Calculations on the (010) surface plane of WTa6PdLa8O32 in P1, No. 1 with DFT (r2SCAN) yield a surface energy of 1.24 J/m2.
With DFT (r2SCAN), we obtain for the (221) surface plane of AlTm3O6 in Cmc2_1, No. 36 (remark: may be polar) a surface energy of 1.44 J/m2.
Calculations on the (111) surface plane of LaLiRb2H6 in Fm-3m, No. 225 with DFT (r2SCAN) yield a surface energy of 0.17 J/m2.
With DFT (r2SCAN), we obtain for the (01-12) surface plane of Ru4WSc3 in R-3m, No. 166 a surface energy of 2.52 J/m2.
Calculations on the (123) surface plane of Cu2LiPSe4 in I-4, No. 82 with r2SCAN+rVV10 (remark: may be polar) yield a surface energy of 0.52 J/m2.
With r2SCAN+rVV10, we obtain for the (001) surface plane of Au2PdCs2 in Cmce, No. 64 a surface energy of 0.53 J/m2.
With DFT (r2SCAN), we obtain for the (0001) surface plane of V4TiMgO9 in P-3, No. 147 a surface energy of 1.63 J/m2.
With rev-vdW-DF2, we obtain for the (0001) surface of 4Hc-TaSe2 in P63mc a surface energy of 0.20 J/m2.
With DFT (r2SCAN), we obtain for the (100) surface of FeCo2BeSi2 in Cmmm a surface energy of 1.99 J/m2.
Calculations on the (0001) surface plane of TaTi4O2 in P6_3/mmc, No. 194 with DFT (r2SCAN) yield a surface energy of 1.71 J/m2.
Calculations on the (201) surface plane of Sn2RhMg in Pnma, No. 62 with DFT (r2SCAN) yield a surface energy of 0.71 J/m2.
Calculations on the (021) surface of Zn2Ta3O5N3 in Cmc21 with DFT (PBEsol) (remark: may be polar) yield a surface energy of 0.81 J/m2.
With r2SCAN+rVV10, we obtain for the (021) surface plane of NiBaO2 in Pnma, No. 62 (no spin) a surface energy of 1.34 J/m2.
Calculations on the (0001) surface plane of Hg4Ti3B4 in P-3m1, No. 164 with r2SCAN+rVV10 yield a surface energy of 0.65 J/m2.
With r2SCAN+rVV10, we obtain for the (10-11) surface plane of CuSr4Li3As4 in P6_3/mmc, No. 194 a surface energy of 0.90 J/m2.
With DFT (r2SCAN), we obtain for the (010) surface plane of Ru2Cr2La3SrO12 in P1, No. 1 a surface energy of 1.40 J/m2.
With DFT (PBEsol), we obtain for the (10-14) surface of ScHfN2 in R-3m a surface energy of 1.56 J/m2.
Calculations on the (105) surface plane of Fe2SmSi2 in I4/mmm, No. 139 (no spin) with DFT (PBEsol) yield a surface energy of 2.08 J/m2.
With r2SCAN+rVV10, we obtain for the (010) surface plane of Hf5BiSi5BO24 in Imm2, No. 44 a surface energy of 1.29 J/m2.
Calculations on the (01-11) surface plane of Ra2P in P-3m1, No. 164 with r2SCAN+D4 yield a surface energy of 0.34 J/m2.
With vdW-DF3-opt2, we obtain for the (0001) surface plane of Nb2TiS6 in P-3m1, No. 164 a surface energy of 0.23 J/m2.
Calculations on the (211) surface plane of Cu2Ni3Sc in P2_13, No. 198 with DFT (r2SCAN) yield a surface energy of 2.08 J/m2.
With DFT (r2SCAN), we obtain for the (210) surface plane of Ca3NTe in Pm-3m, No. 221 a surface energy of 0.38 J/m2.
Calculations on the (11-22) surface of BaMgO2 in P3121 with DFT (r2SCAN) yield a surface energy of 1.07 J/m2.
Calculations on the (0001) surface plane of Sn6Mn6Hf in P6/mmm, No. 191 with DFT (r2SCAN) yield a surface energy of 0.81 J/m2.
Calculations on the (201) surface plane of Hf2Y2N3 in C2/m, No. 12 with DFT (r2SCAN) yield a surface energy of 1.73 J/m2.
With r2SCAN+rVV10, we obtain for the (011) surface plane of Te7O6F30 in P-1, No. 2 a surface energy of 0.16 J/m2.
With DFT (PBEsol), we obtain for the (0001) surface plane of Hf2RbN3 in P-3m1, No. 164 (remark: may be polar) a surface energy of 1.90 J/m2.
With DFT (r2SCAN), we obtain for the (112) surface plane of ordered Co3Ge0.5Si0.5 in P4/mmm, No. 123 a surface energy of 1.87 J/m2.
Calculations on the (110) surface of YScCu4 in F-43m with DFT (r2SCAN) yield a surface energy of 1.38 J/m2.
Calculations on the (110) surface plane of NiSb2O6 in P4_2/mnm, No. 136 with r2SCAN+U yield a surface energy of 1.39 J/m2.
Calculations on the (0001) surface plane of Y5Ce3O13 in R-3, No. 148 with DFT (r2SCAN) yield a surface energy of 0.92 J/m2.